crystal & space group & functional & remark & result \\
\hline
YTeH & C2/m & rVV10 & doubtful & harmonic mean of the directional hole effective masses 0.735 m₀ \\
Sc$_{2}$Bi$_{3}$Sb$_{3}$S$_{12}$ & R3, no. 146 & PBEsol & - & harmonic mean of the directional hole effective masses 1.002 m₀; maximum zone-centre vibrational frequency of the computational cell 340.5 cm-1; formation energy referenced to the R-3 phases of ScBi$_{3}$S$_{6}$ and ScSb$_{3}$S$_{6}$ 0.870 meV per atom \\
Cd$_{2}$Si$_{2}$PSb$_{3}$ & C2, no. 5 & r²SCAN & - & harmonic mean of the directional hole effective masses 0.130 m₀ \\
hexagonal LiIBr₂ & P6₃/mmc, #194 & BEEF-vdW & - & harmonic mean of the directional hole effective masses 1.324 m₀; C$_{11}$ 20.36 GPa; C$_{12}$ 8.32 GPa; C$_{13}$ 9.10 GPa; C$_{33}$ 80.58 GPa \\
AuRhO2 & P63/mmc & r2SCAN+rVV10 & - & harmonic mean of the directional hole effective masses 4.100 m₀ \\
HfSi$_{2}$GeO$_{8}$ & Cmm2, no. 35 & PBEsol & - & harmonic mean of the directional hole effective masses 1.706 m₀; modulus of rigidity (Hill average) 143.9 GPa; Young's modulus (Voigt–Reuss–Hill average) 361.7 GPa; ν$_{H}$ 0.257; longitudinal acoustic velocity (polycrystalline average) 8.269 km s⁻¹ \\
GaAl$_{4}$Sb$_{5}$ & I-4, no. 82 & PBEsol & - & harmonic mean of the directional hole effective masses 0.149 m₀; modulus of rigidity (Hill average) 29.41 GPa; Young's modulus (Voigt–Reuss–Hill average) 74.55 GPa; C$_{11}$ 86.86 GPa; C$_{12}$ 33.65 GPa \\
Ag$_{2}$ScBO$_{4}$ & I-4, no. 82 & PBEsol & doubtful & harmonic mean of the directional hole effective masses 1.896 m₀ \\